{"formula": "monoclinic Se4 Sn1 Y2", "sg": "C2/m, No. 12", "xc": "mBJ", "remark": "doubtful", "electron effective mass m* [mₑ]": 0.69}
{"formula": "cubic Ba2 Fe1 La1 O6", "sg": "Fm3̄m, No. 225", "xc": "r2SCAN", "remark": "not the ground state", "atomic volume [Å^3/atom]": 14.8}